DFT results

With r²SCAN, we obtain for HfRu3Ga2 in P-3m1 a mean Bader basin volume V_Bader of Hf of 11.7 Å³, a mean Bader basin volume V_Bader of Ru of 17.2 Å³ and a mean Bader basin volume V_Bader of Ga of 12.0 Å³. Calculations on Bi2SbS4I in C2/m with r2SCAN+rVV10 shifted to the HSE06 gap yield a calculated absorption threshold measured from the band-gap energy of 0.46 eV, an optical absorption edge at 10 μm⁻¹ (direct transitions only) of 1.69 eV, a direct absorption coefficient at 589 nm of 21 per μm and a photovoltaic efficiency limit of a 0.5 μm film from direct optical transitions of 16.5 %. With r²SCAN, we obtain for La2Ni3Sb4 in P-4m2 a DOS at the Fermi level (SOC included) of 0.44 per eV per atom. With r²SCAN, we obtain for Y3ScP4 in P2/c an unscreened plasma frequency of 1.80 eV, a Fermi velocity vF (rms) of 5.78 ×10⁵ m/s, a ρ0 × λ of 91.7 ×10⁻¹⁶ Ω m², a minimum plasma energy ħω_p of 1.72 eV, a highest plasma frequency ωp in any direction of 1.93 eV and a best-axis ρλ of 81.1 ×10⁻¹⁶ Ω m².